Computed values

compound; space group; theory; result
ReGdH9; P6_3/mmc, hexagonal; DFT (r2SCAN); "average atomic basin volume of gadolinium from Bader analysis 16.8 Å^3; average atomic basin volume of rhenium from Bader analysis 13.4 Å^3; average atomic basin volume of hydrogen from Bader analysis 6.2 Å^3"
Sn2Pd5LaCa; P4/mmm, tetragonal; DFT (r2SCAN); "average atomic basin volume of calcium from Bader analysis 15.3 Å^3; average atomic basin volume of lanthanum from Bader analysis 18.9 Å^3; average atomic basin volume of palladium from Bader analysis 21.0 Å^3; average atomic basin volume of tin from Bader analysis 24.6 Å^3"
LiAcO4Te; P2_1/m, monoclinic; DFT (r2SCAN); "average atomic basin volume of lithium from Bader analysis 3.2 Å^3; average atomic basin volume of actinium from Bader analysis 21.8 Å^3; average atomic basin volume of tellurium from Bader analysis 18.2 Å^3; average atomic basin volume of oxygen from Bader analysis 16.2 Å^3"
IrNa2KCl6; R3, rhombohedral; r2SCAN+rVV10; "average atomic basin volume of potassium from Bader analysis 20.5 Å^3; average atomic basin volume of sodium from Bader analysis 9.4 Å^3; average atomic basin volume of iridium from Bader analysis 15.0 Å^3; average atomic basin volume of chlorine from Bader analysis 31.9 Å^3"
In2MnO5; Pnma, orthorhombic; r2SCAN+U; "average atomic basin volume of manganese from Bader analysis 6.7 Å^3; average atomic basin volume of indium from Bader analysis 11.9 Å^3; average atomic basin volume of oxygen from Bader analysis 12.1 Å^3"
Ba3SrAl8; R3m; DFT (r2SCAN); "average atomic basin volume of barium from Bader analysis 26.4 Å^3; average atomic basin volume of strontium from Bader analysis 20.0 Å^3; average atomic basin volume of aluminum from Bader analysis 25.3 Å^3"
Al3Cu2IrHf3; P-62m, hexagonal; DFT (r2SCAN); "average atomic basin volume of hafnium from Bader analysis 14.7 Å^3; average atomic basin volume of iridium from Bader analysis 33.0 Å^3; average atomic basin volume of copper from Bader analysis 22.7 Å^3; average atomic basin volume of aluminum from Bader analysis 8.5 Å^3"
GaGe2Si; I-42d, tetragonal; DFT (r2SCAN); "average atomic basin volume of gallium from Bader analysis 19.7 Å^3; average atomic basin volume of germanium from Bader analysis 24.6 Å^3; average atomic basin volume of silicon from Bader analysis 20.0 Å^3"
Rh3ErSi2; Imma, orthorhombic; DFT (r2SCAN); "average atomic basin volume of erbium from Bader analysis 15.6 Å^3; average atomic basin volume of rhodium from Bader analysis 18.3 Å^3; average atomic basin volume of silicon from Bader analysis 11.4 Å^3"
SnPd6Ba2B; R-3m, rhombohedral; DFT (r2SCAN); "average atomic basin volume of barium from Bader analysis 25.0 Å^3; average atomic basin volume of palladium from Bader analysis 20.9 Å^3; average atomic basin volume of tin from Bader analysis 22.8 Å^3; average atomic basin volume of boron from Bader analysis 7.2 Å^3"
Ti2Zr3Mg; P4/mmm, tetragonal; DFT (r2SCAN); "average atomic basin volume of magnesium from Bader analysis 12.1 Å^3; average atomic basin volume of zirconium from Bader analysis 27.1 Å^3; average atomic basin volume of titanium from Bader analysis 17.1 Å^3"
hexagonal Laves phase zirconium dialuminide; -; DFT (r2SCAN); "average atomic basin volume of zirconium from Bader analysis 17.4 Å^3; average atomic basin volume of aluminum from Bader analysis 17.7 Å^3"